Calculated properties

When Rh replacing Bi (RhBi) in α-dibismuth triselenide is calculated with HSE06, the distance from the Rh atom to its nearest neighbour, Se (charge 0) is 2.51 Å and the displacement of the Rh atom from the lattice site (charge 0) is 0.34 Å.